DFT results

Crystal; Symmetry; System; Theory; Result
WC-type NbN; P-6m2; (11-20) surface, 5.9 Å film; LDA; density of states within about 0.2 eV of the Fermi level 0.652 states/eV per atom
tetragonal Nb4 Ni1 Sn1; P4/mcc, no. 124; -; BLYP; density of states within about 0.4 eV of the Fermi level 1.054 states/eV per atom
hcp Ru(10-10) surface; P63/mmc, no. 194; 11.6 Å thick film; PW91; density of states within about 0.2 eV of the Fermi level 1.159 states/eV per atom
monoclinic Ge4 S1 Se1 Te2(010) surface; Cm, no. 8; 8.0 Å thick film; PBE; ionization potential 4.6 eV